Computed values

Crystal, Symmetry, Case, Theory, Remark, Result
Sr2TiNbO6, P4/mmm, -, DFT (PBE), -, density of states within about 0.4 eV of the Fermi level 0.195 states/eV per atom
TiMoN, I41md, "(110) facet, film thickness 7.4 Å", DFT (r2SCAN), -, density of states within about 0.2 eV of the Fermi level 0.777 states/eV per atom
ZrTe2, P-3m1, -, PBE+D3(BJ), -, density of states within about 0.2 eV of the Fermi level 0.338 states/eV per atom; mean Fermi velocity 5.424 10⁵ m/s
Cu2SnBi, P-6m2, "In substituting for Sn, 1 in 8", AM05, doubtful: it includes the strain energy of another functional's geometry, substitution energy 0.13 eV
Sr2HfTiO6, I4/m, "(100) facet, film thickness 11.3 Å", DFT (PBE), -, mean distance to the nearest neighbour 2.058 Å; distance between the film's outermost nuclei 10.51 Å; shortest distance between two atoms 1.771 Å
HfWC, P3m1, -, SevenNet-l3i5 (machine-learned potential), -, bulk modulus 246 GPa
rock-salt TiN, Fm-3m, "(110) surface, 4.5 Å film", DFT (PBE), -, density of states within about 0.2 eV of the Fermi level 0.569 states/eV per atom
Cd3ZnS2Se2, R3m, -, PET-OMat-S (machine-learned potential), -, volume 26.4 Å³ per atom